Calculated properties

formula	case	method	remark	transition-state energy relative to the separated reactants [eV]	reaction barrier from the adsorbed state [eV]	ΔE_TS = E_TS(with inhibitor) − E_TS(without inhibitor), best site on each surface [eV]
methylated amorphous SiO2 with 2.8 × 10¹⁴ Si-CH3/cm² and 1.4 × 10¹⁴ OH/cm² (SiOCH model)	reaction O-H* + Ru(cymene)(chd) → O-Ru(chd)(cymene·H)* (Ru(cymene)(chd) = (1,3-cyclohexadiene)(p-cymene)ruthenium) at a full inhibitor layer of (dimethylamino)trimethylsilane (bound by SiMe3(NMe2) + H* → SiC3H9* + C2H7N; 0.7 per nm²), 1.45 nm² supercell	rev-vdW-DF2//r2SCAN+rVV10	not checked against measurements; an unconfirmed saddle; one patch of a glass that a learned potential made; the slab may have a lower form	1.44	2.17	0.67